Formula  Symmetry  Case  Theory  Magnetic moment per atom [μB/atom]
NaMoF6  Fm-3m  -  optB88-vdW  0.1
Br<sub>5</sub>ClCs<sub>2</sub>Ir  I4mm  (100)-oriented surface, 11.0 Å thin film  r2SCAN+D3(BJ)-ATM  0.1
CuGaMn  P6<sub>3</sub>/mmc  -  BEEF-vdW  1.0
AlTi<sub>2</sub>  -  (010) thin film, approximately 9 Å thick, with In on the outermost Al sites  DFT (LDA)  0.0